First-principles data

formula, case, theory, remark, harm. freq. [cm^-1]
alpha-cristobalite SiO₂ (101) surface carrying 4.9 × 10¹⁴ single silanols/cm², "band of the symmetric N-C stretch of CH3 bonded to N (one mode per cell) at the reacting site after the step O-H* + SiMe2(NMe2)2 → O-SiMe2(NMe2)* + HNMe2, in-plane cell area of 1.6 nm²", GGA-PBEsol, such values missed their lab check in r2SCAN+rVV10; the product may have lower forms, 936